Simulation summary

Calculations on a (110)-oriented surface of cubic IrKCs$_{2}$H$_{6}$ (Fm$\bar{3}$m) (9.3 Å film) with HSE06 yield a calculated band gap of 2.7 eV. With r2SCAN, we obtain for a (101)-oriented surface of tetragonal Cu$_{2}$La$_{3}$ (I4/mmm) (7.1 Å film) a surface energy of 1.0 J/m2. With DSH, we obtain for high-pressure clinoenstatite (MgSiO3) (C2/c) a calculated widest gap near the Fermi level of 8.896 eV and a calculated gap between filled and empty levels of 8.896 eV. As measured, MgSiO3 (enstatite, Pbca) has a band gap of 8.8 eV (300 K, normal-incidence specular reflectance). Calculations on a (001) film of HfZr2Rh3 (about 15 Å thick (on the ordered crystal's own axes)) with r2SCAN yield a work function of 3.9 eV. Calculations on a (100)-oriented surface of tetragonal CdLiPSe$_{4}$ (I$\bar{4}$) (15.4 Å film) with HISS+SOC yield a calculated smallest direct gap of 3.350 eV. With r2SCAN, we obtain for a (110)-oriented surface of tetragonal ordered Cd$_{0.5}$Hg$_{0.5}$Te (I$\bar{4}$2d) (11.5 Å film) a surface energy of 0.2 J/m2. With HSE06, we obtain for a (100)-oriented surface of tetragonal PdRuLaSi$_{2}$ (I$\bar{4}$m2) (12.3 Å film) (remark: doubtful: it includes the strain energy of another functional's geometry) a surface energy of 1.7 J/m2. Calculations on tetragonal SnGaZn$_{2}$Pd$_{4}$ (P4/mmm) with HSE06 yield a density of states within about 0.4 eV of the Fermi level of 0.296 states/eV per atom. With r2SCAN, we obtain for a (10$\bar{1}$0)-oriented surface of hexagonal Ni$_{2}$W (P6/mmm) (14.0 Å film) a work function of 4.9 eV. Calculations on a (100)-oriented surface of tetragonal Sn$_{3}$Ge$_{2}$Si (I$\bar{4}$m2) (4.3 Å film, hydrogen-capped) with r2SCAN+D3(BJ) yield a surface energy relative to the bulk and H2 molecules of 0.452 J/m². With rSCAN, we obtain for a neutral Au vacancy in monoclinic Al$_{6}$Au$_{2}$Pd (C2/m) (45-atom cell) a density of states within about 0.4 eV of the Fermi level of 0.316 states/eV per atom. With HSE12, we obtain for a neutral Al-on-Ti antisite defect in monoclinic Al$_{3}$Ru$_{6}$NbTi$_{2}$ (C2/m) (24-atom cell) a density of states within about 0.4 eV of the Fermi level of 0.333 states/eV per atom. With r2SCAN, we obtain for a (100)-oriented surface of orthorhombic MgCa$_{2}$Se$_{3}$ (Immm) (8.1 Å film) a surface energy of 0.8 J/m2. With PET-OMAD-S (machine-learned potential), we obtain for orthorhombic Mo$_{2}$TaTi (Cmcm) a shear modulus (Hill average) of 35.00 GPa, a Young's modulus (Hill average) of 98.80 GPa, a Poisson's ratio (Hill average) of 0.411, a longitudinal speed of sound in a polycrystal of 4.591 km/s, a transverse speed of sound in a polycrystal of 1.782 km/s and an elastic Debye temperature of 239.5 K. With PBEsol+DMFT, we obtain for triclinic Ag$_{2}$Co$_{3}$Rh (P1) a calculated band gap of 0.0 eV. Calculations on a Bi atom occupying a Sb lattice site (site 1 of 2) in tetragonal SnSc$_{8}$Sb$_{5}$ (I$\bar{4}$) (1 in 10) with r2SCAN yield a substitution energy of 0.7 eV. Calculations on tetragonal Zn$_{4}$ScLa$_{3}$ (P4/mmm) with PET-MAD-S 1.6 (machine-learned potential) (remark: without LO-TO splitting) yield a highest zone-center phonon of 179 cm-1. With r2SCAN, we obtain for N substituting for S in Zr2AgS4 (Fd-3m) (1 in 32) a lattice constant a of 10.68 Å, a mean distance from the doped site to its 4 nearest neighbours of 2.161 Å and a change in volume per atom of -1.226 %. Calculations on a Si atom occupying an Al lattice site in cubic AlY$_{3}$N (Pm$\bar{3}$m) (1 in 8) with r2SCAN+SOC yield a substitution energy of 0.0 eV. With r2SCAN+rVV10, we obtain for Au substituting for Mg in MgCoF5 (C2/c) (1 in 8) (remark: not the ground state) a net spin moment of the cell of 31 μB and a largest spin moment on one atom of 3.194 μB. With PBEsol+DMFT, we obtain for a Fe atom occupying a vanadium lattice site in B2 RuV (1 in 16) a largest lasting moment of a d shell in the paramagnet of 2.404 μB and a largest instantaneous moment of a d shell of 2.678 μB. Calculations on a (101)-oriented surface of tetragonal TlNaO$_{2}$ (I4$_{1}$/amd) (4.3 Å film) with r2SCAN+rVV10 yield an ionization potential of 4.9 eV. Calculations on a (10$\bar{1}$0)-oriented surface of hexagonal In$_{3}$AuCa$_{3}$Ge$_{2}$ (P$\bar{6}$2m) (6.3 Å film) with HSE06 yield a work function of 3.5 eV. With r2SCAN+SOC, we obtain for a (100)-oriented surface of monoclinic ordered Zr$_{0.5}$Ti$_{0.5}$Sb (P2$_{1}$) (11.0 Å film) a work function of 4.1 eV.